DFT results

amorphous SiO2 with 4.1 OH per nm², N atom (in C6H18N3Sn; bonded to 2 C and Sn; one of 3 alike) of the adsorbed product of the step O-H* + Sn(NMe2)4 → O-Sn(NMe2)3* + HNMe2, coverage 0.69 per nm² by PBEsol ΔSCF on r2SCAN+rVV10 geometries (remark: not checked against measurements; one small patch, and a learned potential made the glass; the surface is metastable, as it has a lower form; the product may have lower forms) => core-level N 1s binding-energy shift (relative to N bonded to 2 C and Sn in gaseous Sn(NMe2)4) 0.57 eV
SiO2 on polar GaN surfaces, N atom (bonded to 3 Ga at 1.87 to 1.94 Å and 1 Ge at 2.03 Å; bonded to the added Ge; 1.6 Å into the GaN from the interface at the Ga face (0001) of GaN) at a Ga dangling bond (backed by three N) with Ge in place of the Ga (charge 0; 0.4 Å into the GaN from the interface at the Ga face (0001) of GaN) in a stack by PBEsol ΔSCF on HSE06 geometries (remark: atoms' shifts narrowly missed their lab check; one small model of the interface) => core-level N 1s binding-energy shift (relative to the mean line inside the GaN without the defect) -0.55 eV, initial-state part of the N 1s shift (relative to the mean line inside the GaN without the defect) -0.58 eV, final-state (screening) part of the N 1s shift (relative to the mean line inside the GaN without the defect) 0.03 eV
bare Cu2O (111) substrate, N atom (in C5H8N2; bonded to 3 C; one of 2 alike) of reacted 1,3-dimethylimidazol-2-ylidene (turned into C5H8N2O (with O from the slab, with no bond to the surface)), at a coverage of 0.81/nm² by PBEsol ΔSCF on r2SCAN+rVV10 geometries (remark: not checked against measurements; another termination may be more stable; the surface is metastable, as it has a lower form; includes a rearrangement of the slab; other products may be lower; less sure, as electrons probably drifted into a level that the hole pulls down) => core-level N 1s binding-energy shift (relative to N bonded to 3 C in gaseous IMe) 0.40 eV
OH-terminated amorphous InGaZnO4 (6.9 OH nm⁻²), N atom (in C12H33N4Zr; bonded to 2 C and Zr; one of 2 alike) of reacted Zr(NEtMe)4 (turned into C12H33N4Zr (with H from the slab, on Ga and O)), at a coverage of 0.43/nm² by r2SCAN ΔSCF on r2SCAN+rVV10 geometries (remark: not checked against measurements; one small patch, and a learned potential made the glass; the surface is metastable, as it has a lower form; other products may be lower) => core-level N 1s binding-energy shift (relative to N bonded to 2 C and Zr in gaseous Zr(NEtMe)4) -0.81 eV, initial-state part of the N 1s shift (relative to N bonded to 2 C and Zr in gaseous Zr(NEtMe)4) 0.00 eV, final-state (screening) part of the N 1s shift (relative to N bonded to 2 C and Zr in gaseous Zr(NEtMe)4) -0.81 eV
clean Cu(111) surface, N atom (bonded to 2 C and Zr, and to Cu of the surface; one of 2 alike) of intact adsorbed Zr(NEtMe)4, at a coverage of 0.67/nm² by RPBE ΔSCF on r2SCAN+rVV10 geometries (remark: not checked against measurements) => core-level N 1s binding-energy shift (relative to N bonded to 2 C and Zr in gaseous Zr(NEtMe)4, after adding the adsorbate-free surface's work function) 0.10 eV
bare monoclinic ZrO2(-111), N atom (bonded to H and 2 C, and to Zr of the surface) of intact adsorbed HNMe2, coverage 0.75 per nm² by HSE06 ΔSCF on r2SCAN+rVV10 geometries (remark: not checked against measurements) => core-level N 1s binding-energy shift (relative to N bonded to H and 2 C in gaseous HNMe2) 0.25 eV
clean β-Si3N4(0001) surface, N atom (in C6H17N2Si; bonded to 2 C and Si, and to Si of the surface; N-C 1.50 Å, N-Si 2.06 Å, N-surface Si 1.81 Å) of reacted SiMe2(NMe2)2 (split into C6H17N2Si (on N and Si) and H (on N)), at a coverage of 0.67/nm² by PBEsol ΔSCF on r2SCAN+rVV10 geometries (remark: not checked against measurements; the surface is metastable, as it has a lower form; other products may be lower) => core-level N 1s binding-energy shift (relative to N bonded to 2 C and Si in gaseous SiMe2(NMe2)2) 2.07 eV
hydroxyl-covered anatase TiO2(001) with a terminal OH density of 4.7 × 10¹⁴ cm⁻², N atom (in C10H31N5Ta; bonded to 2 C and Ta; one of 4 alike) of reacted Ta(NMe2)5 (turned into C10H31N5Ta (with H from the slab, on O)), at a coverage of 0.78/nm² by HSE06 ΔSCF on r2SCAN+rVV10 geometries (remark: not checked against measurements; the real surface's full reconstruction is left out; other products may be lower) => core-level N 1s binding-energy shift (relative to N bonded to 2 C and Ta in gaseous Ta(NMe2)5, a mean over 5 such atoms) -0.04 eV